First-principles data

With HSE06, we obtain for Ag2Te2S(010) [C2/m, no. 12] (6.4 Å film) a calculated bandgap energy of 0.00 eV.